At the r2SCAN level, NbZn2 (P63/mmc, no. 194) shows a ρλ along the worst axis of 34.0 ×10⁻¹⁶ Ω m².
At the r2SCAN level, AgZnIn2 (Amm2, no. 38) shows a ρλ along the worst axis of 12.5 ×10⁻¹⁶ Ω m².
At the r2SCAN level, marcasite-type cobalt diselenide shows a ρλ along the worst axis of 34.1 ×10⁻¹⁶ Ω m² and a current spin polarization of 100 %.
According to r2SCAN, ScNi4Sn6 (I-42m, no. 121) has a ρλ along the worst axis of 30.7 ×10⁻¹⁶ Ω m².
According to r2SCAN, CaY2Si6 (P6/mmm, no. 191) has a ρλ along the worst axis of 18.5 ×10⁻¹⁶ Ω m².
According to r2SCAN, ScNi3Cu2 (P6/mmm, no. 191) has a ρλ along the worst axis of 11.5 ×10⁻¹⁶ Ω m².
According to r2SCAN, Rh5Cu2SiB2 (P4/mbm, no. 127) has a ρλ along the worst axis of 29.8 ×10⁻¹⁶ Ω m².
At the r2SCAN level, LiGe (I41/a, no. 88) shows a ρλ along the worst axis of 178 ×10⁻¹⁶ Ω m².
At the r²SCAN+rVV10 level, LaScTe2 (R3m, no. 160) shows a ρλ along the worst axis of 50.7 ×10⁻¹⁶ Ω m².
At the r2SCAN level, ordered Sr0.25Ca0.75Ag (P4/mmm, no. 123) shows a ρλ along the worst axis of 11.7 ×10⁻¹⁶ Ω m².
At the r2SCAN level, LaCu4 (I4/mmm, no. 139) shows a ρλ along the worst axis of 11.5 ×10⁻¹⁶ Ω m².
At the r2SCAN level, TiNb14Ir (Cmmm, no. 65) shows a ρλ along the worst axis of 11.8 ×10⁻¹⁶ Ω m² and a current spin polarization of 4 %.
According to r2SCAN, Ta4V2Ga3C3 (C2/c, no. 15) has a ρλ along the worst axis of 33.8 ×10⁻¹⁶ Ω m².
According to r²SCAN+rVV10, Y4Se2S (R-3m, no. 166) has a ρλ along the worst axis of 26.7 ×10⁻¹⁶ Ω m² and a current spin polarization of -18 %.
According to r2SCAN, La2YAu (P4mm, no. 99) has a ρλ along the worst axis of 130 ×10⁻¹⁶ Ω m².
At the r2SCAN level, Nb2Rh5Pt5 (C2/m) shows a ρλ along the worst axis of 17.3 ×10⁻¹⁶ Ω m².
According to r2SCAN, Y2Zn7Ga (P-4m2, no. 115) has a ρλ along the worst axis of 14.7 ×10⁻¹⁶ Ω m².
According to r2SCAN, Ti6TaBi (Amm2, no. 38) has a ρλ along the worst axis of 52.0 ×10⁻¹⁶ Ω m².
According to r2SCAN, Sr4Pd4Sn3 (C2/c) has a ρλ along the worst axis of 42.6 ×10⁻¹⁶ Ω m².
At the r²SCAN+rVV10 level, Sr2PdBi2 (C2/m) shows a ρλ along the worst axis of 51.7 ×10⁻¹⁶ Ω m².
According to r2SCAN, LaTa2N4 (Cmcm, no. 63) has a ρλ along the worst axis of 131 ×10⁻¹⁶ Ω m².
According to r2SCAN, Pd6CuSn2 (P42/mnm) has a ρλ along the worst axis of 13.1 ×10⁻¹⁶ Ω m².
At the r2SCAN level, LaTiAlGe2 (I-4m2, no. 119) shows a ρλ along the worst axis of 37.2 ×10⁻¹⁶ Ω m².
At the r2SCAN level, Sr5Mg19Si12 (P-62m, no. 189) shows a ρλ along the worst axis of 563 ×10⁻¹⁶ Ω m².
According to r2SCAN, ScVP (Pnma) has a ρλ along the worst axis of 32.4 ×10⁻¹⁶ Ω m².
At the r2SCAN level, ScZnGaSn (Pmmm, no. 47) shows a ρλ along the worst axis of 12.1 ×10⁻¹⁶ Ω m².
At the r2SCAN level, Ca2PdGa (P21/m) shows a ρλ along the worst axis of 57.5 ×10⁻¹⁶ Ω m² and a current spin polarization of -18 %.
According to r2SCAN, Au2InSb (Pm) has a ρλ along the worst axis of 12.8 ×10⁻¹⁶ Ω m².
At the r2SCAN level, Ca8Pd2In (C2/m) shows a ρλ along the worst axis of 33.6 ×10⁻¹⁶ Ω m².
At the r2SCAN level, PdAu (P2/m, no. 10) shows a ρλ along the worst axis of 15.6 ×10⁻¹⁶ Ω m².
At the r2SCAN level, Co2MnS4 (P4122, no. 91) shows a ρλ along the worst axis of 47.3 ×10⁻¹⁶ Ω m² and a current spin polarization of 99 %.
According to r2SCAN, Au2AgIn (I-4m2, no. 119) has a ρλ along the worst axis of 11.3 ×10⁻¹⁶ Ω m².